First-principles data

HSEsol gives Ga5As4P [Imm2] a calculated band gap E<sub>g</sub> of 1.67 eV. Experimentally, GaP0.2As0.8 (alloy, F-43m) has a band gap of 1.65 eV (300 K, direct, electroreflectance).